| Formula | Case | Theory | Remark | avg. bond length (stretching bonds) [Å] |
|---|---|---|---|---|
| bare Rh(111) surface | band of the Si-H stretch of SiH bonded to three Rh (one mode per cell) at the reacting site before the step SiH3* → SiH2* + H* (earlier: SiH4 dissociates at its bond to H), slab model with a cell area of 1.0 nm² | rev-vdW-DF2 | two H had left the Si atom beforehand, which the equation doesn't show | 1.502 |